DFT results

fluorinated (0001)-oriented alpha-phase Al2O3, fluorine areal density 10.2×10¹⁴ cm⁻², ligand transfer F* + SiCl(CH3)3 → Cl* + SiF(CH3)3, which hands Cl to a top Al atom (originally bonded to 2 O and 2 F), lateral cell area of 1.37 nm² / RPBE//r²SCAN+rVV10 (remark: not checked against measurements; the starting site has a lower form) / energy of the most strongly bound state found (relative to the separated reactants) -0.25 eV / reaction energy (from the most strongly bound state found to the separated products) 0.15 eV
surface site with coordination number 5 on α-AlF3(01-12), ligand transfer F* + Al(C2H5)3 → C2H5* + AlF(C2H5)2, which hands C2H5 to a top Al atom (originally bonded to 5 F), lateral cell area of 1.92 nm² / HSE06-D3(BJ)//r²SCAN+rVV10 (remark: not checked against measurements) / energy of the most strongly bound state found (relative to the separated reactants) -2.31 eV
fluorinated ZnO(10-10) in the wurtzite structure, 11.9×10¹⁴ F/cm², ligand transfer F* + Al(C2H5)3 → C2H5* + AlF(C2H5)2, which hands C2H5 to a top Zn atom (originally bonded to 4 F and 1 O), lateral cell area of 1.34 nm² / RPBE//r²SCAN+rVV10 (remark: not checked against measurements; the surface is metastable, as it has a lower form) / energy of the most strongly bound state found (relative to the separated reactants) -0.57 eV / reaction energy (from the most strongly bound state found to the separated products) 0.12 eV
CuCl surface with (110) orientation, ligand transfer Cl* + Al(CH3)3 → CH3* + AlCl(CH3)2, which hands CH3 to a top Cu atom (originally bonded to 3 Cl), lateral cell area of 1.60 nm² / r²SCAN+rVV10 (remark: not checked against measurements; the whole slab distorted, so it may not be the real surface) / energy of the most strongly bound state found (relative to the separated reactants) -0.95 eV
beta-ZrF4 (-111), ligand transfer F* + Al(C2H5)3 → C2H5* + AlF(C2H5)2, which hands C2H5 to a top Zr atom (originally bonded to 6 F), lateral cell area of 1.80 nm² / ωB97M-V//r²SCAN+rVV10 (remark: not checked against measurements) / energy of the most strongly bound state found (relative to the separated reactants) -1.65 eV / reaction energy (from the most strongly bound state found to the separated products) 1.80 eV
non-crystalline AlOF, ligand transfer F* + Zn(CH3)2 → CH3* + ZnF(CH3), which hands CH3 to a top Al atom (originally bonded to 4 F and 2 O), lateral cell area of 1.39 nm² / ωB97M-V//r²SCAN+rVV10 (remark: not checked against measurements; one site of one small amorphous model; the starting site has a lower form) / energy of the most strongly bound state found (relative to the separated reactants) -1.00 eV / reaction energy (from the most strongly bound state found to the separated products) 2.14 eV
five-coordinate site of GaF3(01-12), ligand transfer F* + SiHCl(CH3)2 → H* + SiFCl(CH3)2, which hands H to a top Ga atom (originally bonded to 5 F), lateral cell area of 2.01 nm² / ωB97M-V//r²SCAN+rVV10 (remark: not checked against measurements) / energy of the most strongly bound state found (relative to the separated reactants) -1.45 eV / reaction energy (from the most strongly bound state found to the separated products) 1.33 eV
SnF4 surface with (001) orientation, ligand transfer F* + Hhfac → hfac* + HF, which hands hfac to a top Sn atom (originally bonded to 6 F), lateral cell area of 1.65 nm² / r²SCAN+rVV10 (remark: not checked against measurements) / energy of the most strongly bound state found (relative to the separated reactants) -0.86 eV / reaction energy (from the most strongly bound state found to the separated products) 0.81 eV
ZnF2(110), ligand transfer F* + SiBr4 → Br* + SiFBr3, which hands Br to a top Zn atom (originally bonded to 5 F), 1.65 nm² cell / RPBE//r²SCAN+rVV10 (remark: not checked against measurements) / energy of the most strongly bound state found (relative to the separated reactants) -0.37 eV / reaction energy (from the most strongly bound state found to the separated products) -0.28 eV
YF3 surface with (010) orientation, ligand transfer F* + TiCl4 → Cl* + TiFCl3, which hands Cl to a top Y atom (originally bonded to 8 F), lateral cell area of 1.66 nm² / HSE06-D3(BJ)//r²SCAN+rVV10 (remark: not checked against measurements) / energy of the most strongly bound state found (relative to the separated reactants) -1.37 eV / reaction energy (from the most strongly bound state found to the separated products) 1.23 eV
F-terminated m-ZrO2(-111) (18.0 F nm⁻²), ligand transfer F* + AlCl(CH3)2 → Cl* + AlF(CH3)2, which hands Cl to a top Zr atom (originally bonded to 5 F and 3 O; already with 2 Cl in place of as many F), lateral cell area of 1.33 nm² / RPBE//r²SCAN+rVV10 (remark: not checked against measurements; the starting surface has a lower form; the surface is metastable, as it has a lower form) / energy of the most strongly bound state found (relative to the separated reactants) 0.18 eV
HfF4(100), ligand transfer F* + SiCl3(CH3) → Cl* + SiFCl2(CH3), which hands Cl to a top Hf atom (originally bonded to 6 F), 1.52 nm² cell / rev-vdW-DF2//r²SCAN+rVV10 (remark: not checked against measurements) / energy of the most strongly bound state found (relative to the separated reactants) -0.91 eV / reaction energy (from the most strongly bound state found to the separated products) 0.70 eV